Simulation summary

When interstitial N in NiSi in Pnma is calculated with RPBE + defect scattering theory (remark: not checked against measurements), the orientationally averaged specific residual resistivity (dilute limit) is 22.2 μΩ cm per at.%.
We ran LAK + defect scattering theory on Rh_Al in cubic scandium trialuminide (Al₃Sc) in No. 221 (remark: not checked against measurements) and found that its residual resistivity per atomic percent in the dilute limit is 20.5 μΩ cm per at.%.